| formula | symmetry | case | theory | remark | result |
|---|---|---|---|---|---|
| Cd3PbS4 | No. 6 | +2.25% (001) biaxial strain | LAK | - | hole mass (harmonic mean over directions) 0.905 m_e; energy relative to the unstrained cell 5.290 meV/atom; mean in-plane stress, positive in tension 1.313 GPa |
| Cl6PbSr | No. 166 | - | PBEsol | - | hole mass (harmonic mean over directions) 3.071 m_e |
| SrZnSSe | R3m | - | SCAN+rVV10 | - | hole mass (harmonic mean over directions) 0.493 m_e |
| SSeTeZn3 | No. 44 | - | BLYP+D3(BJ) | - | hole mass (harmonic mean over directions) 0.248 m_e; shear modulus (Hill average) 23.23 GPa; Young's modulus (Hill average) 61.33 GPa; Poisson's ratio (Hill average) 0.320; longitudinal speed of sound in a polycrystal 4.165 km/s |
| TeAsI | P21/m | -1.2% biaxial strain in the (100) plane | HLE16 | doubtful | hole mass (harmonic mean over directions) 1.301 m_e |
| strontium pyroniobate | No. 36 | under uniaxial strain of -1% in the [100] direction | r2SCAN | doubtful | hole mass (harmonic mean over directions) 2.014 m_e |
| Ge2H12B2N2 | P21/c | - | HSE06 | doubtful | hole mass (harmonic mean over directions) 1.998 m_e |
| cubic BAs | F-43m | - | GLLB-SC | - | hole mass (harmonic mean over directions) 0.229 m_e |
| Hg6S3Se2Te | - | atomically thin sheet, strained +0.8% along both in-plane axes | r2SCAN | - | hole mass (harmonic mean over directions) 0.274 m_e; energy relative to the unstrained cell 0.429 meV/atom; mean in-plane stress, positive in tension 0.329 N/m |
| C10H8BrSb3O2 | No. 11 | - | r²SCAN+rVV10 | - | hole mass (harmonic mean over directions) 0.638 m_e |
| Ba2AlNbO6 | Fm-3m | +2% biaxial strain in the (111) plane | HSE06 | doubtful: the result may have an error that comes from the set-up or the analysis | hole mass (harmonic mean over directions) 1.253 m_e |
| TaO2 | I41/a | +1.5% shear strain between [110] and [001] | PBEsol | - | hole mass (harmonic mean over directions) 1.629 m_e; energy relative to the unstrained cell 0.781 meV/atom; shear stress 1.400 GPa |
| Al2Li2S6Si | No. 9 | in the Li2Ga2SiS6 lattice | r²SCAN+SOC | doubtful | hole mass (harmonic mean over directions) 0.992 m_e |
| tellurium(VI) oxide | No. 167 | under uniaxial strain of -2.4% in the [0001] direction | SG4 | - | hole mass (harmonic mean over directions) 2.459 m_e; energy relative to the unstrained cell 3.921 meV/atom; uniaxial stress, positive in tension -4.334 GPa |
| C18H12N4 | No. 2 | at 2 gigapascals | HSE06+D3 | doubtful | hole mass (harmonic mean over directions) 0.607 m_e |
| AuAlS2 | I-42d | - | PBEsol | - | hole mass (harmonic mean over directions) 0.446 m_e |